Formula  Space group  Theory  ΔE_f [eV/atom]
ordered CaZn₁.₅Cd₀.₅SeTe₂  C2, #5  PET-OMat-S (machine-learned potential)  -0.84